Within r2SCAN, AgCuTi4 [P4/mmm, tetragonal] is found to have a ρ0 × λ (∥ c) of 23.87 10⁻¹⁶ Ω m².
Sr4MgAg [P4/mmm] (on the lattice of Ca4MgAg) was studied in r2SCAN, where its ρ0 × λ (∥ c) equals 19.18 10⁻¹⁶ Ω m².
Au2InSn3 [P-6m2, hexagonal] was studied in PBEsol, where its ρ0 × λ (∥ c) equals 7.972 10⁻¹⁶ Ω m².
Within r2SCAN, LaNiN [P42/mmc] is found to have a ρ0 × λ (∥ c) of 36.17 10⁻¹⁶ Ω m².
Au2BaY [P4/mmm, tetragonal] was studied in r2SCAN, where its ρ0 × λ (∥ c) equals 13.67 10⁻¹⁶ Ω m².
AgCaLaMg [P4mm, tetragonal] was studied in PBEsol, where its ρ0 × λ (∥ c) equals 41.09 10⁻¹⁶ Ω m².
Within r2SCAN, IrTa2 [I4/mcm, tetragonal] is found to have a ρ0 × λ (∥ c) of 12.43 10⁻¹⁶ Ω m².
Ge2Sn [P4/nmm, tetragonal] was studied in PBEsol, where its ρ0 × λ (∥ c) equals 7.251 10⁻¹⁶ Ω m².
BaIrZn3 [I4mm, tetragonal] was studied in r2SCAN, where its ρ0 × λ (∥ c) equals 27.26 10⁻¹⁶ Ω m².
AlBa2SiZn2 [P-6m2, hexagonal] (with the lattice vectors of Ba2Zn2SiSn) was studied in r2SCAN, where its ρ0 × λ (∥ c) equals 313.7 10⁻¹⁶ Ω m².
Mg3Y2Zr [P4/mmm, tetragonal] was studied in r2SCAN, where its ρ0 × λ (∥ c) equals 42.44 10⁻¹⁶ Ω m².
Within PBEsol, Ga2SnZn2 [P-3m1, trigonal] is found to have a ρ0 × λ (∥ c) of 6.094 10⁻¹⁶ Ω m².
Within LDA, hcp Rh [P63/mmc] (at 8 GPa) is found to have a ρ0 × λ (∥ c) of 2.575 10⁻¹⁶ Ω m².
Within r2SCAN, AuLaZn3 [I4mm, tetragonal] is found to have a ρ0 × λ (∥ c) of 15.27 10⁻¹⁶ Ω m².
Within r2SCAN, AgB2CNiY [I-4m2, tetragonal] is found to have a ρ0 × λ (∥ c) of 16.45 10⁻¹⁶ Ω m².
Within r2SCAN, B4HfY [P6/mmm, hexagonal] is found to have a ρ0 × λ (∥ c) of 15.55 10⁻¹⁶ Ω m².
Within PBEsol, GaGeTi4 [P4/mmm, tetragonal] (with the lattice vectors of V4GaGe) is found to have a ρ0 × λ (∥ c) of 12.31 10⁻¹⁶ Ω m².
Al3BaSi [I4mm, tetragonal] was studied in r2SCAN, where its ρ0 × λ (∥ c) equals 42.93 10⁻¹⁶ Ω m².
TeY5 [P4/mmm, tetragonal] was studied in PBEsol, where its ρ0 × λ (∥ c) equals 17.07 10⁻¹⁶ Ω m², its Poisson's ratio (Voigt–Reuss–Hill average) equals 0.272, its longitudinal sound velocity vl (polycrystalline) equals 3.895 km s⁻¹, its polycrystalline shear wave velocity equals 2.180 km s⁻¹ and its θD from the mean sound velocity equals 234.1 K.
Within PBEsol, AlB2-type zirconium diboride is found to have a ρ0 × λ (∥ c) of 24.33 10⁻¹⁶ Ω m².
Within r2SCAN, Ag2PdSc3 [P4/mmm, tetragonal] is found to have a ρ0 × λ (∥ c) of 11.60 10⁻¹⁶ Ω m².
MgSi3Sr [I-4m2, tetragonal] (with the lattice vectors of SrMgAl3) was studied in PBEsol, where its ρ0 × λ (∥ c) equals 24.40 10⁻¹⁶ Ω m².
Ni2Si2Zr [I4/mmm, tetragonal] (+1.5% strain along [001], no Poisson relaxation) was studied in r2SCAN, where its ρ0 × λ (∥ c) equals 7.194 10⁻¹⁶ Ω m².
Within r2SCAN, Au3P2 [P-4m2] is found to have a ρ0 × λ (∥ c) of 17.00 10⁻¹⁶ Ω m².